Computed values

Compound & Case & Functional & Remark & Length of the newly formed H-Ga bond in the product [Å] \\
\hline
surface-fluorinated β-Ga2O3(010), 11.6 F nm⁻² & ligand transfer F* + SiHCl(CH3)2 → H* + SiFCl(CH3)2, which hands H to a top Ga atom (originally bonded to 3 F and 2 O), 1.37 nm² cell & r2SCAN+rVV10 & the surface is metastable, as it has a lower form & 1.52 \\